DFT results

## the 180° domain wall on (100) in polar orthorhombic (Pca21) Hf0.75Zr0.25O2, with the tetragonal pattern kept and the polar layers shifted by half a cell, cations ordered with one Zr in each 12-atom cell
r²SCAN+rVV10 results
remark: not checked against measurements
calculated E_g (of a single domain, on the supercell's k-mesh): 4.70 eV
calculated E_g (with the walls, on the supercell's k-mesh): 4.66 eV
VBM shift relative to a single domain: 0.01 eV
E_c − E_c(single domain): -0.04 eV

## the reaction Ru(cyclo[C(CH2)CHCHCHCH])(MeCp)* → Ru(MeCp)* + cyclo[C(CH2)CHCHCHCH]* on Ru(0001)
optB88-vdW//rev-vdW-DF2 results
remark: the same calculation in rev-vdW-DF2 missed its lab check
forward barrier E_a,fwd, referenced to the adsorbed reactant: 0.00 eV

## gaseous MoH(CO)5, name: pentacarbonylhydridomolybdenum
ωB97M-V//ωB97X-D3(BJ) results
remark: spin-contaminated
cation relaxation energy (E_relaxed − E_neutral geometry): -1.01 eV

## a-InGaZnO (In:Ga:Zn = 2:1:1), Ga atom (bonded to 4 O; 3.86 Å from the defect) at an O vacancy holding one H (charge -1; as H on metal; the missing O was bonded to 2 In and 1 Ga; nearest metals In at 1.9 Å, Ga at 2.1 Å, In at 2.3 Å, Zn at 2.7 Å and Zn at 3.2 Å)
LAK on r²SCAN geometries results
remark: such values missed their lab check; a learned potential made the glass; it may ionize in a larger cell; metals trap two of the electrons, and in HSE06 such forms are almost never as stable as charge +1
⁷¹Ga quadrupole coupling constant (C_Q): 18.9 MHz

## cleavage of adsorbed IrO(chd) into surface-bound IrO and chd fragments on Ir(211), chd: 1,3-cyclohexadiene
harmonic transition-state theory on rev-vdW-DF2 results
remark: this method missed its lab check on barriers; DFT didn't follow the whole path
log10 of the forward rate coefficient in s⁻¹ at 200 °C: 12.0
log10 of the forward rate coefficient in s⁻¹ at 300 °C: 12.1
log10 of the forward rate coefficient in s⁻¹ at 400 °C: 12.2
common logarithm of the rate constant of the back reaction in s⁻¹ per site, at 300 °C and unit coverages: 1.6

## a-CoAl, melt-quenched, begun with parallel moments, atoms at rest
PBEsol + Kubo-Greenwood results
remark: this method missed its lab check on glasses; a learned potential made the glass
residual resistivity of one spin channel alone (spin parallel to the starting moments): 300 μΩ cm
residual resistivity of one spin channel alone (spin antiparallel to the starting moments): 390 μΩ cm

## gaseous AlMeCl2(PMe3)
PBE0-D3(BJ) results
dipole moment: 6.93 D
E(HOMO): -7.47 eV
calculated HOMO-LUMO energy gap: 6.87 eV
ZPE correction to the electronic energy: 402.9 kJ/mol
S⦵(298 K): 491 J/(mol K)
ω of the strongest IR band (harmonic): 661 cm⁻¹

## gaseous Co(EtCp)⁻, quartet, anion of: (ethylcyclopentadienyl)cobalt
ωB97M-V//ωB97X-D3(BJ) results
remark: the doublet is spin-contaminated, so the true gap may differ much
relative electronic energy of the doublet state (quartet = 0): 0.16 eV

## w-AlN:Dy with Dy at 8.33% of cation sites, σ = 0, Al44Dy4N48 SQS (one configuration), homogeneous P reversal, wurtzite → h-BN-like → inverted wurtzite
LDA results
remark: not checked against measurements
activation barrier for ferroelectric switching: 183.7 meV per formula unit
energy of the switched state referenced to the as-built state, dopants staying on the same sites: 0.5 meV per formula unit
spontaneous polarization P_s (half the switched charge along c): 128.2 μC/cm²

## S-for-Cu substitution at the metastable Σ5 (310)[001] STGB of θ-CuAl2, one impurity atom per 0.91 nm²
RPBE results
remark: not checked against measurements
Rice-Wang change in work of separation per solute atom, solute at its most stable site on either fracture surface (negative if embrittling): -0.81 eV

## ZrCu2P2 [P-3m1], cell and coordinates from the r²SCAN meta-GGA
HSE06 + Boltzmann transport with a constant relaxation time results
remark: the same calculation in r2SCAN missed its lab check on Hall coefficients for a constant mean free path; the mean Hall coefficient's sign depends on the scattering that is assumed
ordinary low-field Hall coefficient R_H for B ∥ a at 295 K (negative for electrons): -4.37 ×10⁻¹⁰ m³/C
normal Hall coefficient at 295 K in a weak magnetic field parallel to c (negative for n-type conduction): 29.3 ×10⁻¹⁰ m³/C
orientation-averaged normal Hall coefficient at 295 K (low field, negative for n-type conduction): 6.87 ×10⁻¹⁰ m³/C

## (Sc, Nb):HfO2, antipolar orthorhombic Pbca, Sc/(all cations) = 6.25%, Nb/(all cations) = 6.25%, cell and ions relaxed to zero stress, single Hf28Sc2Nb2O64 SQS cell
HSE06 on r²SCAN+rVV10 geometries results
remark: not checked against measurements
highest occupied state relative to that of the ferroelectric Pca2_1 phase (anion alignment): -0.13 eV
CBM position referenced to the CBM of the polar Pca21 phase, using anion alignment: -0.09 eV

## clean (0001)-oriented α-Al2O3 surface, reacted SiH3Cl (split into SiH3 (on O) and Cl (on Al)), at a coverage of 0.73/nm²
r²SCAN on r²SCAN+rVV10 geometries results
remark: other products may be lower
E_vac(with adsorbate) − E_vac(without adsorbate): 0.79 eV

## bixbyite indium oxide, sulfur replacing oxygen, charge +3, spin 1/2, about C1 symmetry, nucleus: In with 4 O at 2.04 to 2.11 Å and 1 S at 2.51 Å, 2.51 Å from the atom with the most spin
PBEsol on HSE06 geometries results
remark: this charge is never the stable one
NQCC of ¹¹⁵In: 466 MHz
Voronoi spin population of the atom: 0.022 electrons

## Si-O bond breaking by H2O, with assistance from H3PO4, in the water-solvated Si(OSiH3)(OH)2-OSiH3 cluster model of SiO2, 3 extra explicit H2O, [etchant] = 1 M, associative pathway
ωB97M-V/C-PCM//B3LYP-D4 results
remark: this method missed its lab check; the change with temperature is unreliable
log10 of the pseudo-first-order Eyring rate constant per bond in s⁻¹ at 80 °C and 1 mol/L etchant: -2.5
log10 of the pseudo-first-order Eyring rate constant per bond in s⁻¹ at 160 °C and 1 mol/L etchant: -1.9

## NMe3 adsorbed on TiN(111), with a full layer of O in the places of the next N, adsorbed without dissociation, 1.08/nm²
vdW-DF2 results
remark: an idealized termination; a bond of the surface opens
shortest N-Ti bond length between adsorbate and surface: 2.17 Å